{"compound": "melt-quenched amorphous Se0.85Sn0.15", "method": "r2SCAN with HSE06's shift", "remark": "a learned potential made the glass; this method failed a lab check: Tauc gap, between like materials", "computed E_g (Tauc) [eV]": 1.41}
{"compound": "melt-quenched amorphous Si0.77Mg0.16B0.07O1.81", "method": "r2SCAN with HSE06's shift", "remark": "a learned potential made the glass", "computed E_g (Tauc) [eV]": 6.94, "real part of the refractive index at 633 nm": 1.505}
{"compound": "melt-quenched amorphous Se0.64Sb0.19Ge0.12S0.05", "method": "r2SCAN with HSE06's shift", "remark": "a learned potential made the glass; this method failed a lab check: Tauc gap, between like materials", "computed E_g (Tauc) [eV]": 1.51}
{"compound": "melt-quenched amorphous Si0.53Y0.3Al0.17O1.77", "method": "r2SCAN with HSE06's shift", "remark": "a learned potential made the glass", "computed E_g (Tauc) [eV]": 6.39, "real part of the refractive index at 633 nm": 1.663}
{"compound": "amorphous Si67B33 oxynitride with 58% N", "method": "r2SCAN with HSE06's shift", "remark": "a learned potential made the glass", "computed E_g (Tauc) [eV]": 4.73, "real part of the refractive index at 633 nm": 1.808}
{"compound": "melt-quenched amorphous Zr0.54Ti0.46O2", "method": "r2SCAN with HSE06's shift", "remark": "a learned potential made the glass", "computed E_g (Tauc) [eV]": 4.18, "real part of the refractive index at 633 nm": 2.303}
{"compound": "melt-quenched amorphous Si0.58K0.24B0.18O1.55", "method": "r2SCAN with HSE06's shift", "remark": "a learned potential made the glass", "computed E_g (Tauc) [eV]": 6.54, "real part of the refractive index at 633 nm": 1.472}
{"compound": "melt-quenched amorphous Se0.45Te0.3Ge0.25", "method": "r2SCAN with HSE06's shift", "remark": "a learned potential made the glass; this method failed a lab check: Tauc gap, between like materials", "computed E_g (Tauc) [eV]": 1.20}